Simulation summary

## cubic indium oxide, N_i, charge +2, spin 1/2, about C1 symmetry, nucleus: In with 6 O at 2.10 to 2.27 Å, 2.85 Å from the atom with the most spin
DD-PBE0 on HSE06 geometries results
indium-115 quadrupole coupling constant eQV_zz/h: 215 MHz
∫(ρ↑ − ρ↓) dV over the atom's Voronoi cell: 0.004 electrons